Simulation summary

r2SCAN meta-GGA run on Ni7AuIn4 (space group P2/m) finished: atomic volume = 14.0 A^3/atom
r2SCAN meta-GGA run on Ti2SiGeO8 (space group Immm), +1.5% biaxial strain in the (001) plane finished: a-axis lattice constant = 5.773 Å, length of lattice vector b = 6.401 Å, lattice constant c = 6.322 Å, mass density = 4.612 g/cm³, average nearest-neighbor distance = 1.864 Å, shortest Ge–neighbor distance in the first coordination shell = 1.905 Å
PBEsol+D3 run on Mg3Cd4SeTe6 (space group Cm), +2% biaxial strain in the (001) plane finished: E_strained − E_unstrained = 3.226 meV per atom, average in-plane normal stress (+ tensile, − compressive) = 0.805 GPa
optB88-vdW run on As1 Ga4 N3 (space group P3m1), under uniaxial strain of +3% in the [1-100] direction, other dimensions fixed finished: calculated electronic band gap = 0.00 eV